Simulation summary

Formula	Space group	Theory	Remark	Energy of mixing from Pb3SSe2 and Sn3SSe2 in the Immm structure [meV/atom]
Pb₅S₂Se₄Sn	#12	HSE	doubtful: it includes the strain energy of another functional's geometry	8.344